First-principles data

## a-GaZnO (Ga:Zn = 5:1), O atom (neighbours Ga at 1.84 Å (which has 4 O), Ga at 1.87 Å (4 O), Ga at 1.88 Å (5 O); 1.93 Å from the defect) at an O vacancy (charge +2; the missing O was bonded to 3 Ga; nearest metals Ga at 2.0 Å, Ga at 2.1 Å, Ga at 2.7 Å, Ga at 2.9 Å and Ga at 3.3 Å)
LAK ΔSCF on r²SCAN geometries results
remark: not checked against measurements; a learned potential made the glass; includes a lasting rearrangement of the glass; without the cell's charged background, about 0.2 eV higher per unit of positive charge
O 1s BE shift vs. mean O BE of the defect-free film: 0.63 eV

## zincblende InP, Ga atom occupying a P lattice site, charge 0, spin 1, about C3v symmetry, nucleus: In with 3 P at 2.54 to 2.57 Å and 1 Ga at 2.69 Å, 2.69 Å from the atom with the most spin, mean of 3 alike
PBEsol on HSE06 geometries results
remark: the ground state is unsure; the isotropic part lacks core polarization
isotropic part of the ¹¹⁵In hyperfine interaction: 261 MHz
¹¹⁵In anisotropic HF coupling A_aniso (A∥ = A_iso + 2A_aniso): 37.7 MHz

## 3C-SiC, Co atom occupying a Si lattice site, net spin 3 μB at charge 0 and 4 μB at charge -1, in a metastable form at charge 0
HSE06 results
remark: the spin is unsure; such energies were too low in their lab check
vertical luminescence energy for conduction-band electron capture, initial defect charge 0: 1.00 eV
vertical optical ionization energy, electron to the conduction band, initial charge state -1: 1.56 eV
vertical photoluminescence energy for hole capture at charge -1: 0.67 eV
vertical photoionization energy for hole emission from charge state 0: 1.23 eV

## amorphous multicomponent oxide with In, Ga and Zn cations in a mole ratio of 3:1:1, 11 non-hydroxyl O atoms (those within 4 Å of the defect) at interstitial H (charge -1; as a hydroxyl; nearest metals Zn at 2.5 Å, Ga at 2.7 Å, In at 2.7 Å, Zn at 2.7 Å and In at 2.9 Å)
r²SCAN results
remark: not checked against measurements; a learned potential made the glass; it may ionize in a larger cell; metals trap two of the electrons, and in HSE06 such forms are almost never as stable as charge +1; without the cell's charged background, about 0.2 eV higher per unit of positive charge
mean O 1s ΔBE (initial state, same atoms, defective minus defect-free): -0.02 eV

## AlN(0001), with OH on three in four of the top Al atoms and H2O on the rest, C atom (in C2H8N, which has no bond to the surface; bonded to 3 H and N; one of 2 alike) of reacted HNMe2 (turned into C2H8N (with H from the slab, with no bond to the surface)), coverage 1.00 per nm²
r²SCAN on r²SCAN+rVV10 geometries results
remark: the slab has an unscreened polarization field; the surface is metastable, as it has a lower form; other products may be lower
ground-state q_Bader(C): 0.40 e
final-state Bader charge of C, including the core-hole charge: -0.76 e
change in adsorbate Bader electron population from the ground state to the core-hole state (overestimates electron transfer): 0.10

## OH-terminated α-cristobalite SiO2(101) with 4.9 single Si-OH groups per nm², band of the O-H stretch of weakly hydrogen-bonded OH bonded to Si (the higher in wavenumber of 2 such; 2 modes per cell) at the reacting site before the step O-H* + SiH3(NiPr2) → O-SiH3* + HNiPr2, 1.6 nm² cell
r²SCAN+rVV10 results
average interatomic distance in the bonds that stretch: 0.964 angstrom
Cartesian IFC between the bonded atoms in the bond direction: 48.9 eV/Å²
H-bond length d(H···O): 2.55 angstrom

## pristine Ir(111) slab, band of the bend of IrH bonded to 9 Ir (the higher in wavenumber of 2 such; one mode per cell) at the reacting site before the step C5H5* + H* → CpH (earlier: CpH dissociates at a bond to H), 1.0 nm² cell
r²SCAN+rVV10 results
remark: such values missed their lab check in r2SCAN+rVV10
harmonic vibrational frequency: 506 1/cm
harmonic wavenumber with deuterium substituted for hydrogen: 358 1/cm

## Ti (space group P63/mmc, hexagonal), interstitial He (He_i) diffusion
r²SCAN results
remark: not checked against measurements
Em (3D diffusion, without ZPE): 0.37 eV
migration energy for three-dimensional diffusion including zero-point energy: 0.31 eV

## Si-terminated NbSi2(10-12) surface with one Si atom at 1.9 Å depth replaced by Rh
rev-vdW-DF2 results
remark: this method missed its lab check on pure metals
substitutional energy of Rh at the Si site (μ_Rh and μ_Si from the pure solids): 0.88 eV
energy of segregation from the corresponding site 4.1 Å deep to this site (negative if favorable): -0.49 eV

## amorphous In-Ga oxide (In:Ga = 3:1), O atom (bonded to 4 In; to 5 In without the defect; 2.55 Å from the defect) at an O vacancy (charge +2; the missing O was bonded to 3 In and 1 Ga; nearest metals In at 2.1 Å, Ga at 2.4 Å, In at 2.5 Å, In at 2.7 Å and Ga at 3.3 Å)
r²SCAN results
remark: not checked against measurements; a learned potential made the glass; without the cell's charged background, about 0.2 eV higher per unit of positive charge; with the core hole its sign may differ
O 1s binding energy shift in the initial-state approximation, relative to the O mean in the pristine film: 0.12 eV
O 1s binding energy shift without final-state effects, relative to the same atom in the absence of the defect: 0.15 eV

## zincblende GaP (space group F-43m, cubic), Te-vacancy pair (Te_P–Vac_Ga), in its lowest form at each charge
HSE06 results
remark: the spin is unsure; it may have changed its form; not checked against measurements
ε(0/-1) − E_VBM at -2% (001) biaxial strain, lowest-energy orientation: 0.485 eV

## freestanding polar orthorhombic (Pmn2_1) HfO2 (100) slab with 8 cation layers, indexed on a 3.4 × 5.1 × 3.8 Å cell, with 3 H2O taken up on each face per 39 Å² cell
r²SCAN+rVV10 results
remark: not checked against measurements; sensitive to the arrangement of H; the k-mesh can miss a band edge
electron affinity measured from the bulk EC to the mean of the two surface vacuum levels: 1.71 eV